Calculated properties

| Crystal | Symmetry | Case | Method | Remark | γ_surf [J m-2] | observed |
|---|---|---|---|---|---|---|
| α-cristobalite SiO₂(0 0 1) slab | P4₃2₁2, no. 96 | 7.0 Å film | PBE | doubtful: it includes the strain energy of another functional's geometry | 1.89 | SiO2 (amorphous): mean surface energy 0.26 J/m² (296 K, total surface energy, anhydrous, heat of solution) |
| B1 CdS(1 1 0) slab | - | 17.2 Å film | r2SCAN | doubtful: it includes the strain energy of another functional's geometry | 0.76 | - |
| Nb1 P1(1 1 0) slab | I4₁md, no. 109 | 5.9 Å film | RPBE | doubtful: it includes the strain energy of another functional's geometry | 2.02 | - |
| Al2 As5 Ga2 In1(0 1 0) slab | Cm, no. 8 | 8.2 Å film | PBE+D3(BJ) | doubtful: it includes the strain energy of another functional's geometry | 0.79 | - |